Computed values

ZrCoGe [Pnma, no. 62] was studied in r2SCAN, where its density of states within about 0.4 eV of the Fermi level equals 0.667 states/eV per atom.

Within HSE06, LaAgZn2 [Fm-3m, no. 225] is found to have a density of states within about 0.4 eV of the Fermi level of 0.392 states/eV per atom.